First-principles data

HCOO on Cu(111) (lateral cell area: 0.9 nm²) was studied in optB88-vdW//rev-vdW-DF2, where its mean energy of formation per adspecies at a surface density of 7.8 nm⁻², relative to H2O(g), CH4(g) and H2(g) equals 1.33 eV, its mean energy of formation per adspecies at a surface density of 8.9 nm⁻², relative to H2O(g), CH4(g) and H2(g) equals 1.55 eV and its mean energy of formation per adspecies at a surface density of 10.0 nm⁻², relative to H2O(g), CH4(g) and H2(g) equals 1.76 eV.